First-principles data

gaseous Cr(CO)4(PF3)⁻, doublet, anion of: tetracarbonyl(trifluorophosphine)chromium / ωB97X-D3(BJ) / zero-point energy 1.196 eV
gaseous Co(CO)2(NO)(NCMe)⁻, doublet, in loosely held pieces, anion of: (acetonitrile)dicarbonyl(nitrosyl)cobalt / ωB97X-D3(BJ) / zero-point energy 1.867 eV
gaseous Cu(acac)(NCMe)⁻, doublet, rearranged, anion of: (acetonitrile)(acetylacetonato)copper / ωB97X-D3(BJ) / zero-point energy 4.265 eV
gaseous Cu(MeCp)2, name: bis(methylcyclopentadienyl)copper / ωB97X-D3(BJ) / zero-point energy 6.045 eV
gaseous Ru(NH2)(hfac)(CO)2⁻, doublet, anion of: amidodicarbonyl(hexafluoroacetylacetonato)ruthenium / ωB97X-D3(BJ) / zero-point energy 2.964 eV
gaseous Hf(OMe)4(OMe2), name: (dimethyl ether)tetramethoxohafnium / ωB97X-D3(BJ) / zero-point energy 6.762 eV
gaseous LaCl2(OtBu)⁺, doublet, cation of: (tert-butoxo)dichlorolanthanum / ωB97X-D3(BJ) / zero-point energy 3.424 eV
gaseous Sn(hmds)(OH)⁻, doublet, anion of: (bis(trimethylsilyl)amido)(hydroxo)tin / ωB97X-D3(BJ) / zero-point energy 6.563 eV
gaseous TeMe(OtBu), name: (tert-butoxo)(methyl)tellurium / ωB97X-D3(BJ) / zero-point energy 4.443 eV
gaseous LaH(OiPr)2⁺, doublet, rearranged, cation of: hydridodiisopropoxolanthanum / ωB97X-D3(BJ) / zero-point energy 5.669 eV
gaseous TeCl(NHtBu)⁻, doublet, anion of: (tert-butylamido)chlorotellurium / ωB97X-D3(BJ) / zero-point energy 3.765 eV
gaseous BMe2(tBu)⁺, doublet, cation of: (tert-butyl)dimethylborane / ωB97X-D3(BJ) / zero-point energy 5.354 eV
gaseous Sc(NH2)(OiPr)2, name: amidodiisopropoxoscandium / ωB97X-D3(BJ) / zero-point energy 6.025 eV
gaseous Fe(acac)3⁺, triplet, cation of: tris(acetylacetonato)iron / ωB97X-D3(BJ) (remark: a ground state's spin is unsure) / zero-point energy 9.362 eV
gaseous CrO2(NMe2)2⁻, doublet, anion of: bis(dimethylamido)dioxochromium / ωB97X-D3(BJ) / zero-point energy 4.616 eV
gaseous La(NMe2)2(OH)⁺, doublet, cation of: bis(dimethylamido)(hydroxo)lanthanum / ωB97X-D3(BJ) / zero-point energy 4.729 eV